crystal  space group  theory  result
C8H10K2N2Zn  C2/c  r2SCAN+rVV10  average Bader volume of K 20.6 Å^3; average Bader volume of Zn 12.3 Å^3; average Bader volume of C 18.3 Å^3; average Bader volume of N 20.6 Å^3; average Bader volume of H 5.4 Å^3
cubic Y4NiAg  F-43m  r2SCAN meta-GGA  abs. cross section per particle volume (small sphere in water, 400–700 nm) 17 μm²/μm³; abs. cross section per particle volume (small sphere in water, 700–1350 nm) 5.5 μm²/μm³
γ-ammonium fluosilicate  -  r2SCAN meta-GGA  E_g (r2SCAN, no SOC) 7.92 eV
Cu12Ge3Si  P4/mmm  r2SCAN meta-GGA  interband ε_2 at 0.5 eV 27; interband ε_2 at 0.75 eV 19; interband ε_2 at 1 eV 32; interband ε_2 at 1.25 eV 32; interband ε_2 at 1.5 eV 17; interband ε_2 at 2 eV 4.4
Sc6SeS5  C2/m  r2SCAN meta-GGA  plasma energy ħω_p 4.15 eV; RMS Fermi velocity 5.05 ×10⁵ m/s; ρλ 15.5 ×10⁻¹⁶ Ω m²; lowest free-carrier plasma energy 3.36 eV; maximum plasma frequency 4.64 eV; resistivity–mean free path product along the best axis 12.8 ×10⁻¹⁶ Ω m²
monoclinic SrCa2MoO6  P21/c  r2SCAN meta-GGA  atomic volume 13.6 Å^3/atom
monoclinic CrAmO6  C2  r2SCAN+rVV10  computed VBM–CBM gap 1.30 eV
quadruple perovskite BiCu3Mn4O12  -  r2SCAN+U  on-site magnetic moment m_Cu -0.67 μB; on-site magnetic moment m_Mn 2.90 μB; on-site magnetic moment m_O -0.10 μB
tetragonal YTi2CoIr  I4mm  r2SCAN meta-GGA  average Bader volume of Y 15.7 Å^3; average Bader volume of Ti 11.4 Å^3; average Bader volume of Co 21.8 Å^3; average Bader volume of Ir 29.1 Å^3
orthorhombic CsPrZnTe3  Cmcm  r2SCAN+rVV10  m_e* 0.56 m_0
trigonal Sr3Cr2MoO9  P-3m1  r2SCAN+U  m_e* 2.70 m_0
triclinic C2H18N8O8P2  P-1  r2SCAN+rVV10  stiffness coefficient c24 2.4 GPa; stiffness coefficient c25 -0.8 GPa; stiffness coefficient c26 -15.5 GPa; stiffness coefficient c34 6.0 GPa; stiffness coefficient c35 1.7 GPa; stiffness coefficient c36 1.5 GPa